tetragonal CsPdCu$_4$AuP$_2$ (P4/mmm) | DFT (r2SCAN) | net magnetic moment 0.00 μB per atom
cubic lithium niobium sulfide (Li$_3$NbS$_4$) (P-43m) | DFT (r2SCAN) | volume 28.0 Å³ per atom
monoclinic manganese silicide (Mn$_5$Si) (C2/m) | DFT (r2SCAN) | shear modulus 81 GPa | Young's modulus 196 GPa
rhombohedral LiMgScTeO$_6$ (R3) | DFT (r2SCAN) | shear modulus 69 GPa | Young's modulus 174 GPa
tetragonal LiBeSnPN$_4$ (I-4), hydrogen interstitial defect | r2SCAN, against HSE06's band edges | defect's donor level, below the conduction-band bottom 0.66 eV | defect's acceptor level, above the valence-band top 3.40 eV | defect's deepest level, from the nearer band edge 0.66 eV | formation energy of interstitial H⁺ at the valence-band top, from H2 gas -0.83 eV
(211)-oriented zinc-blende CdTe surface | DFT (r2SCAN) | surface energy 0.39 J/m²
tetragonal tungsten molybdenum oxide (WMo$_2$O$_6$) (I4/m) | r2SCAN+U | shear modulus 30 GPa | Young's modulus 81 GPa
PtZn15Sn8Si8P32 (P-4) | DFT (r2SCAN) | volume 20.7 Å³ per atom
rhombohedral Cs$_2$SrSb$_4$O$_{12}$ (R-3) | r2SCAN+rVV10 | net magnetic moment 0.00 μB per atom
LuAgCu3In3Si4S16 (P-4) | DFT (r2SCAN) | volume 22.6 Å³ per atom
rhombohedral strontium lanthanum hafnium nitride (SrLaHf$_2$N$_4$) (R-3m) | DFT (r2SCAN) | net magnetic moment 0.00 μB per atom
monoclinic calcium lutetium hafnium selenide (CaLu$_2$HfSe$_6$) (C2) | hybrid DFT (HSE06) | computed least direct gap 2.27 eV | computed band gap with spin-orbit coupling 1.70 eV
NiAsP (Cc) | DFT (r2SCAN) | net magnetic moment 0.00 μB per atom
hexagonal manganese gold sulfide (MnAuS$_2$) (P6$_3$/mmc) | DFT (r2SCAN) | density 6.53 g/cm³ | energy above competing phases 10 meV/atom | cohesive energy 3.75 eV/atom | states at Fermi level 0.39 per eV per atom
cubic AgCeCu4 (F-43m, #216) | DFT (r2SCAN) (remark: the magnetic order is undecided) | net magnetic moment 0.14 μB per atom
CoPd (P-3m1) | DFT (r2SCAN) | shear modulus 74 GPa | Young's modulus 196 GPa